DFT results

| Formula | Symmetry | Theory | Remark | Lowest optical phonon at the zone centre (negative if imaginary) [cm⁻¹] |
|---|---|---|---|---|
| Re5Fe3 | Cmmm | MACE-MPA-0 (machine-learned potential) | - | 73.34 |
| UKF6 | R-3 | LDA+U | doubtful | 102.7 |
| CuIn5S4Se4 | P-42m | r2SCAN | - | 43.68 |
| IrNbBa2O6 | Fm-3m | BLYP | - | 116.4 |
| AuScTe2 | R-3m | HSE06 | - | 14.40 |
| V3NbMn2 | P4/mmm | r2SCAN | - | 118.3 |
| GaIn6P6Sb | R3m | PET-OMAD-S (machine-learned potential) | - | 26.84 |
| Sn2ZrLa2 | Immm | SevenNet-l3i5 (machine-learned potential) | - | 44.34 |
| Pb2Ge3 | R3m | PET-OMat-S (machine-learned potential) | - | 15.92 |
| AlCu5Co2 | R-3m | MACE-MPA-0 (machine-learned potential) | - | 47.71 |
| Cl | Cmce | PET-OMat-S+D3(BJ) (machine-learned potential) | - | 33.53 |
| NaAlAsH | P63mc | PBEsol | - | 58.42 |